First-principles data

Q: What does G₀W₀@r²SCAN, before the exciton give for tetragonal La2WO6 in I-42m?
A: The computed band gap by G0W0, before the exciton is 6.43 eV.

Task: estimate the G₀W₀@r²SCAN, before the exciton result for rhombohedral Zn3Al2Te6 in R3.
Answer: computed band gap by G0W0, before the exciton 2.96 eV